Calculated properties

Q: What does r2SCAN meta-GGA give for an O atom (bonded to 1 In and 3 Ga; to 1 In and 2 Ga without the defect; 2.51 Å from the defect) at interstitial H (charge -1; as H on metal; nearest metals Ga at 1.7 Å, Zn at 1.8 Å, Zn at 2.6 Å, In at 3.0 Å and Ga at 3.1 Å) in non-crystalline InGaZnO4 formed by cooling at 270 kelvin per picosecond (remark: such values missed their lab check; a learned potential made the glass; usually not the lowest form at this charge)?
A: The C_Q(¹⁷O) is -2.25 MHz and the η (EFG) is 0.88.